Calculated properties

SiO₂ glass of ordinary density modelled by the bond-switching method, reaction Si-O + NH3 → Si-NH2 + H-O of one molecule with one Si-O bond, a single typical 1.61 Å bond between the attacked Si (bound to 4 O) and the leaving O (bound to 2 Si, bond angle 146°) by r2SCAN+rVV10 (remark: barely checked against measurements; the glass is a bond-switching model; other bonds change too; probably about 0.2 eV too low, to judge by coupled cluster on molecules; includes the molecule's move from another atom, where it may react more easily) => activation energy relative to the molecule's lowest-energy state next to the bond 1.93 eV